Simulation summary

Calculations on GaAlSeS (P3m1) with r2SCAN+rVV10 shifted to the HSE06 gap yield a theoretical energy difference ΔE (absorption onset minus band gap) of 0.89 eV, an E$_{onset}$ (direct absorption, α = 10/μm) of 3.43 eV, a direct optical absorption coefficient α at λ = 589 nm of 0.00 per μm and an ideal PCE at 0.5 μm absorber thickness (direct transitions only) of 4.6 %. Calculations on V$_4$MgO$_8$F$_4$ (No. 1) with r2SCAN+U shifted to the HSE06 gap yield a theoretical energy difference ΔE (absorption onset minus band gap) of 0.04 eV, an E$_{onset}$ (direct absorption, α = 10/μm) of 4.01 eV, a direct optical absorption coefficient α at λ = 589 nm of 0.00 per μm and an ideal PCE at 0.5 μm absorber thickness (direct transitions only) of 9.8 %. With r2SCAN+rVV10 shifted to the HSE06 gap, we obtain for In2S3 (Cm) a theoretical energy difference ΔE (absorption onset minus band gap) of 0.45 eV, an E$_{onset}$ (direct absorption, α = 10/μm) of 3.04 eV, a direct optical absorption coefficient α at λ = 589 nm of 0.00 per μm and an ideal PCE at 0.5 μm absorber thickness (direct transitions only) of 12.1 %. Calculations on KGaGeSe3 (Cmcm) with r2SCAN+rVV10 shifted to the HSE06 gap yield a theoretical energy difference ΔE (absorption onset minus band gap) of 0.37 eV, an E$_{onset}$ (direct absorption, α = 10/μm) of 1.55 eV, a direct optical absorption coefficient α at λ = 589 nm of 10 per μm and an ideal PCE at 0.5 μm absorber thickness (direct transitions only) of 21.5 %. Calculations on NdBaLiS$_3$ (No. 62) with r2SCAN+rVV10 shifted to the HSE06 gap (remark: 4f levels left out) yield a theoretical energy difference ΔE (absorption onset minus band gap) of 0.44 eV, an E$_{onset}$ (direct absorption, α = 10/μm) of 4.01 eV, a direct optical absorption coefficient α at λ = 589 nm of 0.00 per μm and an ideal PCE at 0.5 μm absorber thickness (direct transitions only) of 3.4 %. Calculations on InAlS2 (C2/m) with r2SCAN+rVV10 shifted to the HSE06 gap yield a theoretical energy difference ΔE (absorption onset minus band gap) of 0.52 eV, an E$_{onset}$ (direct absorption, α = 10/μm) of 1.99 eV, a direct optical absorption coefficient α at λ = 589 nm of 11 per μm and an ideal PCE at 0.5 μm absorber thickness (direct transitions only) of 18.0 %. With r2SCAN shifted to the HSE06 gap, we obtain for AuLiC$_2$ (No. 187) a theoretical energy difference ΔE (absorption onset minus band gap) of 0.65 eV, an E$_{onset}$ (direct absorption, α = 10/μm) of 2.94 eV, a direct optical absorption coefficient α at λ = 589 nm of 0.00 per μm and an ideal PCE at 0.5 μm absorber thickness (direct transitions only) of 6.1 %. Calculations on SrCu2GeS4 (I-42m) with r2SCAN shifted to the HSE06 gap yield a theoretical energy difference ΔE (absorption onset minus band gap) of 0.85 eV, an E$_{onset}$ (direct absorption, α = 10/μm) of 3.01 eV, a direct optical absorption coefficient α at λ = 589 nm of 0.0052 per μm and an ideal PCE at 0.5 μm absorber thickness (direct transitions only) of 6.1 %. With r2SCAN+U shifted to the HSE06 gap, we obtain for Mg30CrTiO32 (P4/mmm) a theoretical energy difference ΔE (absorption onset minus band gap) of 1.47 eV, an E$_{onset}$ (direct absorption, α = 10/μm) of 6.41 eV, a direct optical absorption coefficient α at λ = 589 nm of 0.018 per μm and an ideal PCE at 0.5 μm absorber thickness (direct transitions only) of 0.9 %. With r2SCAN+U+rVV10 shifted to the HSE06 gap, we obtain for RbSn2VBr8 (P-1) a theoretical energy difference ΔE (absorption onset minus band gap) of 0.13 eV, an E$_{onset}$ (direct absorption, α = 10/μm) of 4.42 eV, a direct optical absorption coefficient α at λ = 589 nm of 9.5 per μm and an ideal PCE at 0.5 μm absorber thickness (direct transitions only) of 19.0 %. With r2SCAN+rVV10 shifted to the HSE06 gap, we obtain for PdSe$_2$S$_4$Br$_2$ (No. 2) a theoretical energy difference ΔE (absorption onset minus band gap) of 0.21 eV, an E$_{onset}$ (direct absorption, α = 10/μm) of 2.89 eV, a direct optical absorption coefficient α at λ = 589 nm of 0.00 per μm and an ideal PCE at 0.5 μm absorber thickness (direct transitions only) of 15.7 %. With r2SCAN shifted to the HSE06 gap, we obtain for PdEu$_2$H$_4$ (No. 62) a theoretical energy difference ΔE (absorption onset minus band gap) of 0.26 eV, an E$_{onset}$ (direct absorption, α = 10/μm) of 2.01 eV, a direct optical absorption coefficient α at λ = 589 nm of 19 per μm and an ideal PCE at 0.5 μm absorber thickness (direct transitions only) of 20.8 %. With r2SCAN+rVV10 shifted to the HSE06 gap, we obtain for PuY$_2$Na$_3$Se$_6$ (No. 12) a theoretical energy difference ΔE (absorption onset minus band gap) of 0.38 eV, an E$_{onset}$ (direct absorption, α = 10/μm) of 3.80 eV, a direct optical absorption coefficient α at λ = 589 nm of 0.00 per μm and an ideal PCE at 0.5 μm absorber thickness (direct transitions only) of 4.3 %. Calculations on Cd$_2$SeS (No. 122) with r2SCAN+rVV10 shifted to the HSE06 gap yield a theoretical energy difference ΔE (absorption onset minus band gap) of 0.04 eV, an E$_{onset}$ (direct absorption, α = 10/μm) of 3.09 eV, a direct optical absorption coefficient α at λ = 589 nm of 4.3 per μm and an ideal PCE at 0.5 μm absorber thickness (direct transitions only) of 25.7 %. Calculations on CuAgNa$_2$F$_6$ (No. 14) with r2SCAN shifted to the HSE06 gap yield a theoretical energy difference ΔE (absorption onset minus band gap) of 0.07 eV, an E$_{onset}$ (direct absorption, α = 10/μm) of 1.37 eV, a direct optical absorption coefficient α at λ = 589 nm of 51 per μm and an ideal PCE at 0.5 μm absorber thickness (direct transitions only) of 31.1 %. With r2SCAN shifted to the HSE06 gap, we obtain for PuPb$_3$Li$_2$S$_6$ (No. 12) a theoretical energy difference ΔE (absorption onset minus band gap) of 0.25 eV, an E$_{onset}$ (direct absorption, α = 10/μm) of 2.01 eV, a direct optical absorption coefficient α at λ = 589 nm of 13 per μm and an ideal PCE at 0.5 μm absorber thickness (direct transitions only) of 25.9 %. With r2SCAN shifted to the HSE06 gap, we obtain for Lu$_4$O$_4$Se$_3$ (No. 38) a theoretical energy difference ΔE (absorption onset minus band gap) of 0.46 eV, an E$_{onset}$ (direct absorption, α = 10/μm) of 2.33 eV, a direct optical absorption coefficient α at λ = 589 nm of 0.013 per μm and an ideal PCE at 0.5 μm absorber thickness (direct transitions only) of 13.4 %. With r2SCAN shifted to the HSE06 gap, we obtain for ScRaAtO$_6$ (No. 149) a theoretical energy difference ΔE (absorption onset minus band gap) of 0.37 eV, an E$_{onset}$ (direct absorption, α = 10/μm) of 3.64 eV, a direct optical absorption coefficient α at λ = 589 nm of 0.00 per μm and an ideal PCE at 0.5 μm absorber thickness (direct transitions only) of 5.9 %. With r2SCAN+U shifted to the HSE06 gap, we obtain for CrFeYO$_5$ (No. 14) a theoretical energy difference ΔE (absorption onset minus band gap) of 0.73 eV, an E$_{onset}$ (direct absorption, α = 10/μm) of 2.62 eV, a direct optical absorption coefficient α at λ = 589 nm of 0.00 per μm and an ideal PCE at 0.5 μm absorber thickness (direct transitions only) of 9.3 %. With r2SCAN shifted to the HSE06 gap, we obtain for PtAgLa$_2$O$_6$ (No. 12) a theoretical energy difference ΔE (absorption onset minus band gap) of 0.09 eV, an E$_{onset}$ (direct absorption, α = 10/μm) of 1.53 eV, a direct optical absorption coefficient α at λ = 589 nm of 29 per μm and an ideal PCE at 0.5 μm absorber thickness (direct transitions only) of 29.7 %. With r2SCAN shifted to the HSE06 gap, we obtain for LiBi2IrO6 (P21/c) a theoretical energy difference ΔE (absorption onset minus band gap) of 0.17 eV, an E$_{onset}$ (direct absorption, α = 10/μm) of 1.63 eV, a direct optical absorption coefficient α at λ = 589 nm of 42 per μm and an ideal PCE at 0.5 μm absorber thickness (direct transitions only) of 27.5 %. With r2SCAN+U+rVV10 shifted to the HSE06 gap, we obtain for TiPb$_2$CsCl$_8$ (No. 2) a theoretical energy difference ΔE (absorption onset minus band gap) of 1.51 eV, an E$_{onset}$ (direct absorption, α = 10/μm) of 4.89 eV, a direct optical absorption coefficient α at λ = 589 nm of 0.00 per μm and an ideal PCE at 0.5 μm absorber thickness (direct transitions only) of 0.3 %. Calculations on BaSnS3 (C2/c) with r2SCAN+rVV10 shifted to the HSE06 gap yield a theoretical energy difference ΔE (absorption onset minus band gap) of 0.33 eV, an E$_{onset}$ (direct absorption, α = 10/μm) of 2.87 eV, a direct optical absorption coefficient α at λ = 589 nm of 3.8 per μm and an ideal PCE at 0.5 μm absorber thickness (direct transitions only) of 17.3 %. Calculations on HgP2 (P21/c) with r2SCAN shifted to the HSE06 gap yield a theoretical energy difference ΔE (absorption onset minus band gap) of 0.17 eV, an E$_{onset}$ (direct absorption, α = 10/μm) of 1.51 eV, a direct optical absorption coefficient α at λ = 589 nm of 10 per μm and an ideal PCE at 0.5 μm absorber thickness (direct transitions only) of 19.8 %.